compound; symmetry; system; theory; remark; surface energy [J/m2]; experiment
O3Pb2(010); P21/c, #14; film thickness 11.5 Å; DFT (LDA); doubtful: it includes the strain energy of another functional's geometry; 0.96; -
Co(110); Fm-3m, #225; film thickness 7.5 Å; DFT-PBE; -; 2.43; Co (Fm-3m): mean surface energy = 2.282 J/m² (high temperature, near melting point)
Cd3Te4Zn(010); Cm, #8; film thickness 11.3 Å; SevenNet-l3i5+D3(BJ) (machine-learned potential); -; 0.32; -
HgTe; F-43m; (110) surface, 13.8 Å film; DFT-PBE; doubtful: it includes the strain energy of another functional's geometry; 0.12; -
CoZrP2; P4/nmm; (100) surface, 5.4 Å film; DFT-PBE; -; 1.63; -
Nb3S8Ta(100); Cmmm, #65; film thickness 4.2 Å; DFT-PBEsol; -; 0.86; -
TiNbCN; P4/mmm; (110) surface, 4.3 Å film; PET-MAD-S 1.6 (machine-learned potential); -; 1.60; -
Mo5W2(001); C2/m, #12; film thickness 15.7 Å; PET-OMAD-S (machine-learned potential); -; 3.37; -